At the PBEsol level, HfO2: the (−111) surface of monoclinic HfO2 with 3 F, 1 O and 2 H added, structure ee7ed0 shows an energy change from the start of -0.29 eV.